Computed values

| Compound | Symmetry | System | Method | Remark | Result |
|---|---|---|---|---|---|
| amorphous InGaZnO4 with 6.9 OH/nm² | - | band of the O-H stretch of weakly hydrogen-bonded OH bonded to Ga and In (one mode per cell) at the reacting site after the step O-H* + O-Si(SiCl3)Cl2* → (O)2Si(SiCl3)Cl* + HCl (earlier: Si2Cl6 binds at O-H and loses Cl as HCl; SiCl3 = trichlorosilyl), 1.2 nm² cell | r²SCAN+rVV10 | such values missed their lab check in r2SCAN+rVV10; one small patch, and a learned potential made the glass; the product may have lower forms | wave number (harmonic) 3715 cm^-1; ω_harm (D in place of H) 2704 cm^-1 |
| gas-phase dissociation Se(NEtMe)2⁻ (in loosely held pieces) → Se(NEtMe)⁻ + NEtMe | - | - | ωB97M-V//ωB97X-D3(BJ) | not checked against measurements | reaction energy for dissociation at 0 K 0.38 eV |
| decomposition of CH3CH2I* into CH2CH2I* and H* over Ir(111) with MeCp preadsorbed at 1.9 × 10¹⁴ cm⁻² | - | 1.61 nm² cell | r²SCAN+rVV10//rev-vdW-DF2 | not checked against measurements | ΔE_rxn (species adsorbed separately) -0.16 eV |
| amorphous Si3N4 with 4.3 F and 4.3 NH per nm² | - | Al atom (bonded to 3 Cl, and to N of the surface) of intact adsorbed AlCl3, coverage 0.86 per nm² | r²SCAN+rVV10 | one small patch, and a learned potential made the glass; the surface is metastable, as it has a lower form | d_min(Al–Cl) 2.10 Å; d_max(Al–Cl) 2.14 Å; interatomic distance of the Al-N bond (adsorbate to substrate) 1.95 Å; vertical position with respect to the top non-H surface atom prior to adsorption 1.0 Å |
| Co | P63/mmc | in shear on (10-10) along [0001], other stresses relaxed | GGA-PBEsol | - | true (Cauchy) shear stress when sheared by 10.9% 8.15 GPa; true (Cauchy) shear stress when sheared by 11.4% 7.80 GPa; true (Cauchy) shear stress when sheared by 12.2% 6.77 GPa; true (Cauchy) shear stress when sheared by 14% 4.02 GPa |
| polar orthorhombic (Pca21) Hf0.5Zr0.5O2 with Tb on 18.8% of the cation sites and compensating vacancies on 4.69% of the O sites | - | stress-free, one quasi-random Hf13Zr13Tb6O61 cell | r²SCAN+rVV10 | the polar phase is strongly distorted; a more distorted form of the stress-free polar phase is lower | mean static k value at fixed strain 26.3; static dielectric tensor component ε_11 at fixed strain, with 1 along the long axis a 21.6; low-frequency dielectric constant along [010], clamped cell 24.6; clamped static relative permittivity along the polar axis c 32.8 |
| bare Al(111) | - | surface Al atom (bonded to 9 Al, and to Si of the adsorbate; 0.3 Å above the adsorbate-free surface's top heavy atom) beside intact adsorbed SiH2I2, coverage 0.91 per nm² | PBEsol ΔSCF on r²SCAN+rVV10 geometries | its lab check passed, but had no case like this | E_B(Al 2p3/2) (E_F = 0, calibrated to one experimental line) 72.65 eV; Al 2p3/2 binding energy shift relative to the substrate peak 0.01 eV |
| interstitial H in amorphous In2O3 (in cells of 150 atoms) | - | - | r²SCAN + transition-state theory | a learned potential made the glass; the activation energy is too high, to judge by measurements on In-Ga-Zn oxides | sample-to-sample standard deviation of the diffusion activation energy, charge +1, 100–400 °C 0.14 eV |
| Al2La | Fd-3m | N-vacancy pair (N_i–Vac_La) | RPBE + defect scattering theory | not checked against measurements | residual resistivity per atomic percent in the dilute limit 54.1 μΩ cm per at.% |
| wurtzite AlN | P63mc | As on N's site, net spin 1 μB at charge +1 and 0 μB at charge 0 | r²SCAN + one-dimensional multiphonon theory with HSE06 coupling | from an extrapolated curve; such values missed their lab check badly, and real capture can be far faster | direct nonradiative multiphonon hole capture cross section at T = 300 K, initial charge state 0 2.3e-14 cm² |
| solid Lu(C13H28N3)3 (C13H28N3 has SMILES CC(C)N=C([N-]C(C)C)N(C(C)C)C(C)C) | - | molecular crystal, space group P21/c, 4 formula units per primitive cell, hypothetical packing copied from the Ce analogue | PBE0-D4//rev-vdW-DF2 | the same calculation in rev-vdW-DF2 missed its lab check on differences between like compounds | magnitude of the static lattice energy (vibrations neglected) 140.4 kJ/mol; ΔH_subl at 298 K (est., static energy less 2RT) 135.4 kJ/mol; D4 dispersion contribution to the static sublimation energy 177.7 kJ/mol |
| NaCl | Fm-3m | in shear on (110) along [1-10], other stresses relaxed | r2SCAN meta-GGA | - | relative volume change at 1.4% shear strain 0.1 %; relative volume change at 3.5% shear strain 0.3 %; relative volume change at 7% shear strain 1.0 %; relative volume change at 10.5% shear strain 2.1 %; relative volume change at 14% shear strain 3.6 % |
| fcc Ag | - | Al-vacancy pair (Al_Ag–Vac_Ag), in the lowest form on its migration path | r2SCAN meta-GGA | a rival form or path lies close; the same calculation in PBEsol missed its lab check | algebraically smallest eigenvalue of P_ij, the elastic dipole tensor (positive if the crystal expands) -5.8 eV; median of the three elastic dipole tensor eigenvalues (positive when the crystal tends to expand) -4.9 eV; maximum eigenvalue of the elastic dipole tensor P_ij (positive = expansive) -4.9 eV |
| (Sc, Mo) co-doped monoclinic Hf0.5Zr0.5O2 (P21/c) with 12.5% Sc and 6.25% Mo on the cation sites | - | stress-free, one quasi-random Hf13Zr13Sc4Mo2O64 cell | r²SCAN+rVV10 | - | angle between the a and c axes of the monoclinic cell (β) 99.1 degrees; unit-cell volume per cation site 34.21 Å^3 |
| O* on Si-terminated NiSi2(111) with CO* preadsorbed at a coverage of 7.8 nm⁻² | - | 1.15 nm² cell | rev-vdW-DF2 | the surface itself rearranges; an adsorbed state may be short-lived; the layer has a lower arrangement that the search missed; the layer is metastable | net QTAIM charge on the adsorbate -1.60 e; Δφ on adsorption -0.08 eV; highest harmonic wavenumber of the adsorbate 579 cm^-1 |
| MgO | Fm-3m | Na-Na pair (Na_Mg–Na_Mg), charge -1, spin 1/2, about C2v symmetry, nucleus: O with 4 Mg at 2.00 to 2.07 Å and 2 Na at 2.21 Å, 3.37 Å from the atom with the most spin | HSE06 hybrid DFT | HSE06, which gave the structure, may spread the hole too far | oxygen-17 hyperfine interaction tensor eigenvalue closest to zero 2.58 MHz; oxygen-17 hyperfine interaction tensor eigenvalue with the middle absolute value 2.64 MHz; principal component of A(¹⁷O) with the largest absolute value -12.0 MHz; core-polarization contribution to the ¹⁷O isotropic hyperfine coupling constant 4.00 MHz |
| 4H-SiC | - | vanadium replacing Si, 4H polytype, charge 0, spin 1/2, on the quasi-cubic site of Si, about Cs symmetry, nucleus: Si with 4 C at 1.87 to 1.90 Å, 3.07 Å from the atom with the most spin, mean of 2 alike | HSE06 hybrid DFT | the isotropic part lacks core polarization | ²⁹Si HFC A_xx (principal value of smallest magnitude) -24.3 MHz; middle principal silicon-29 HFC value by magnitude -24.7 MHz; largest-magnitude principal value of the ²⁹Si hyperfine tensor -29.5 MHz |
| gaseous NsBu2 | - | name: di-sec-butylaminyl radical | G0W0@ωB97X-D3(BJ)//ωB97X-D3(BJ) | not checked against measurements | E_B of occupied level 25 (numbered from the HOMO, degenerate levels grouped) 27.4 eV; E_B of occupied level 26 (numbered from the HOMO, degenerate levels grouped) 28.1 eV |
| orthorhombic Hf0.5Zr0.5O2(100) on amorphous SiO2 | - | interstitial H (charge +1; 1.0 Å into the amorphous SiO2 from the interface; nearest its centre are H at 0.0 Å, O at 1.0 Å and O at 2.1 Å) in a stack | PBEsol on HSE06 geometries | atoms' shifts narrowly missed their lab check; one small model of the interface; the alloy is an ordered stand-in | initial-state contribution to the defect-induced O 1s binding-energy shift of an atom 2.9 Å from the defect's center 0.21 eV; initial-state contribution to the defect-induced Si 2p binding-energy shift of an atom 2.9 Å from the defect's center 0.24 eV; mean defect-induced chemical shift of the oxygen 1s binding energy (initial state, 2 atoms at 3.0 Å from the defect centre) 0.19 eV; initial-state contribution to the defect-induced Hf 4f binding-energy shift of an atom 3.0 Å from the defect's center 0.07 eV; initial-state O 1s BE shift due to the defect for the atom with the 3rd highest of 3 distinct values 3.2 Å from its center 0.14 eV; defect-induced chemical shift of the oxygen 1s binding energy (initial state, one atom, 2nd highest value among 3 environments at 3.2 Å from the defect centre) 0.23 eV |
| HCOO adsorbed on Cl-precovered Rh(211) with 5.6 Cl atoms per nm² | - | 1.07 nm² cell | r²SCAN+rVV10//rev-vdW-DF2 | the same calculation in rev-vdW-DF2 missed its lab check on clean surfaces; the slab's lower magnetic state isn't used | formation energy (gas-phase references: H2O, CH4, H2) 1.65 eV; change in E_ads with respect to the pristine surface (positive = less strongly bound) 0.88 eV |
| fluorinated monoclinic ZrO2(-111) surface at a F coverage of 18.0 nm⁻² | - | reaction Zr* + 4 F* + 2 Ga(NMe2)3(g) → Zr vacancy + ZrF2(NMe2)2(g) + 2 GaF(NMe2)2(g) at a top Zr atom (originally bonded to 6 F; already out on the surface, 6.4 Å from its lattice site), in a rebuilt form of the surface, 1.33 nm² cell | HSE06-D3(BJ)//r²SCAN+rVV10 | r2SCAN+rVV10 missed its lab check on which materials etch; the surface has many rebuilt forms, and lower ones may exist; the surface is metastable, as it has a lower form | net reaction energy per atom removed 3.28 eV |
| solid Bi(C3HF6O)3(py)2 (C3HF6O has SMILES [O-]C(C(F)(F)F)C(F)(F)F) | - | molecular crystal, space group P32, 3 formula units per primitive cell | rev-vdW-DF2 | this method missed its lab check on differences between like compounds; this functional's sublimation energies depend on the pseudopotentials | magnitude of the static lattice energy (vibrations neglected) 159.7 kJ/mol; molar sublimation enthalpy Δ_subH_m(298 K) 154.2 kJ/mol; E(unrelaxed isolated molecule) − E(crystal per molecule) 185.4 kJ/mol; single-molecule energy change on optimisation in vacuo from the solid-state geometry -25.6 kJ/mol |
| amorphous gallium zinc oxide with an atomic Ga:Zn ratio of 5:1 | - | Ga atom (bonded to 4 O; 2.82 Å from the defect) at an O vacancy with one H 2.9 Å away (charge -1; as H on metal; the missing O was bonded to 3 Ga; the metals nearest to the vacant site are Ga at 1.5 Å, Ga at 1.6 Å, Ga at 2.1 Å, Ga at 3.1 Å and Ga at 3.5 Å) | HSE06 on r²SCAN geometries | such values missed their lab check; a learned potential made the glass; metals trap two of the electrons | ⁷¹Ga quadrupole coupling C_Q (eQV_zz/h) 25.9 MHz |
| substrate-free ZrO2 film with a thickness of 6 cation layers, cut parallel to the (001) plane of the polar Pca21 crystal | - | polar axis c, 1×2 cell, with 2 × (OH⁻ added on the positive face and H⁺ added on the negative face), doped with 2 Sc for Zr and 1 O vacancy per 53 Å² cell, dopants in the middle layers | PBEsol on r²SCAN+rVV10 geometries | not checked against measurements; the doped film is only metastable; includes a lasting rearrangement of the host; includes a rearrangement of a face; sensitive to the arrangement of H; its sign can depend on which middle layer the dopants took | dopant-induced shift in the vacuum-level step ΔE_vac (P+ surface minus P− surface) -1.29 eV |
| amorphous indium gallium oxide with an atomic In:Ga ratio of 1:5 | - | O atom (bonded to 2 In and 2 Ga; 2.98 Å from the defect) at an O vacancy holding two H (charge +2; as one H on metal and a hydroxyl; the missing O was bonded to 1 In and 2 Ga; nearest metals Ga at 1.8 Å, Ga at 1.9 Å, In at 2.3 Å, Ga at 3.1 Å and Ga at 3.3 Å) | r2SCAN meta-GGA | such values missed their lab check; a learned potential made the glass; the sign means little, as η is near 1 | NQCC C_Q for ¹⁷O 1.81 MHz; quadrupole asymmetry parameter η 0.98 |
| As dangling bond (backed by two Ga and one As) with added OH near the interface of Al2O3 on As-terminated GaAs(001) | - | 1.2 Å into the GaAs from interface 2, the lower As-terminated (001) face of GaAs against Al2O3 | HISS | one site in one model; a metastable level in HSE06; a lower structure may be missing; the passivant also bonds to other atoms; a nearby site is lower; a lower state of another sort isn't counted; the same calculation in HSE06 missed its lab check | 0/-1 CTL relative to the GaAs VBM 1.47 eV |
| aqueous [Ge(C7H5O3)(OH)3(H2O)] | - | trigonal bipyramidal, singlet, ligand bound by 1 carboxyl O, protonated at phenolic O; ligand, in any protonation state: salicylate | ωB97M-V/SMD//B3LYP-D4 with no outer waters | - | net atomic charge of germanium from intrinsic atomic orbitals 1.75 e; intrinsic atomic orbital charge on the salicylate ligand -0.55 e; IAO group charge averaged over the hydroxide ligands -0.47 e; net charge on the water ligand from IAO population analysis 0.20 e; IAO partial charge of the most positively charged hydrogen atom 0.445 e |
| AP-stacked SnS2-on-GaS bilayer upon sliding from AbbA BaC to AbbA CbA stacking | - | sites lettered from the bottom, anions in capitals, strained to a common lattice | rev-vdW-DF2 | not checked against measurements; this method probably binds layers somewhat too strongly | interlayer binding energy (in AbbA CbA stacking) 16.44 meV/Å²; energy barrier for interlayer sliding away from AbbA CbA stacking 16.70 meV per unit cell; sliding barrier per area (out of AbbA CbA stacking) 1.459 meV/Å²; energy barrier for sliding out of AbbA BaC stacking 13.52 meV per unit cell |
| Si2CN4 | Aea2 | Ta replacing C | DD-RSH-CAM | - | shortest Ta–N separation, defect charge +2 1.75 Å; off-centre displacement of the Ta atom at charge +2 1.97 Å; shortest Ta–N separation, defect charge +1 1.77 Å; off-centre displacement of the Ta atom at charge +1 1.20 Å; shortest Ta–N separation, defect charge -1 1.83 Å; off-centre displacement of the Ta atom at charge -1 1.21 Å |
| α-Al2O3 | R-3c | Ga on Al's site next to Hf on Al's site, charge +1 | r2SCAN meta-GGA | such values missed their lab check, which had only other elements | average change in aluminum 2p binding energy from its perfect-crystal value for 3 atoms 2.9 Å from the defect center (initial-state approximation) 0.38 eV; average change in aluminum 2p binding energy from its perfect-crystal value for 2 atoms 3.0 Å from the defect center (initial-state approximation) 0.48 eV |
| Al0.67Sc0.33N:Mg,Hf (4.17 and 4.17 cat%, respectively), layered hexagonal structure with the layers fixed flat | - | stress-free, one quasi-random Al28Sc16Hf2Mg2N48 cell | GGA-PBEsol | not checked against measurements | lattice constant a 3.464 Å; lattice constant c 4.302 Å |
| the aqueous cleavage of the Si-N bond of Si(NH2)2(OH)-NHSiH3 (a cluster model of silicon nitride) by HF | - | 4 further explicit waters, etchant at 1 mol/L, associative path | r²SCAN-D4/SMD//B3LYP-D4 | this method missed its lab check; the change with temperature is unreliable; probably overstates the barrier, as another protonated group would leave first; ωB97M-V's Si-N barriers are far below those from measured etch rates | log₁₀(k_TST/s⁻¹) per bond (80 °C, [etchant] = 1 M) 6.1 |